DFT results

Task: estimate the LAK on r2SCAN geometries result for an O atom (bonded to 2 In and 1 Ga; to 3 In and 1 Ga without the defect; 1.66 Å from the defect) at an O vacancy (charge +2; the missing O was bonded to 2 In and 1 Ga; nearest metals Ga at 1.8 Å, In at 2.5 Å, In at 2.6 Å, In at 2.9 Å and In at 3.4 Å) in amorphous InGaO_x (In/Ga = 2/1) (remark: such values missed their lab check; a learned potential made the glass; includes a lasting rearrangement of the glass; the sign means little, as η is near 1).
Answer: quadrupole coupling C_Q of ¹⁷O -3.94 MHz

Task: estimate the HISS result for a V_Ga center in β-gallium(III) oxide (4-fold O-coordinated Ga site, mean distance 1.84 Å, total magnetic moment 1 μB for q = 0 and 2 μB for q = -1, metastable configuration for q = 0) (remark: one charge is never the lowest (negative U); may be a broken-symmetry spin state; other motions may carry the capture; such barriers missed their lab check, and real ones can be far lower).
Answer: Marcus capture barrier (electron capture at charge 0) 0.81 eV